Cs₄Au₃Cl (I4/mmm, No. 139) / Boltzmann transport at a constant relaxation time (r²SCAN's bands fitted to HSE06's, with spin-orbit coupling) / conductivity effective mass m*c at 600 K for a hole concentration of 10²¹ cm⁻³ 1.31 mₑ / Seebeck coefficient at 600 K and a hole concentration of 10²¹ cm⁻³ in the constant relaxation time approximation 111 μV K⁻¹ / best-to-worst-axis S²σ ratio at 600 K, at the electron concentration that maximises the best-axis S²σ 25.1 / peak σS² along the most favourable axis relative to σS² along the least favourable axis at equal p-type doping (600 K) 3.1 / Nv*K* at 600 K for an electron density of 10²¹ cm⁻³ 1.4 / complexity factor Nv*K* for p-type doping of 10²¹ carriers/cm³ at 600 K 2.0